DFT results

Within r2SCAN, an O atom (bonded to 1 In, 1 Ga and 2 Zn; 3.90 Å from the defect) at an O vacancy holding one H (charge -1; as H on metal; the missing O was bonded to 3 Ga; nearest metals Ga at 1.9 Å, Ga at 2.4 Å, Ga at 2.5 Å, Ga at 2.7 Å and Zn at 3.4 Å) in a-InGaZnO4 cooled at a rate of 3 × 10¹² K/s (remark: not checked against measurements; a learned potential made the glass; it may ionize in a larger cell; metals trap two of the electrons, and in HSE06 such forms are almost never as stable as charge +1; without the cell's charged background, about 0.2 eV higher per unit of positive charge; with the core hole its sign may differ) is found to have an initial-state O 1s binding-energy shift (relative to its element's mean in the defect-free film) of 0.31 eV and an initial-state O 1s binding-energy shift (relative to the same atom without the defect) of 0.05 eV.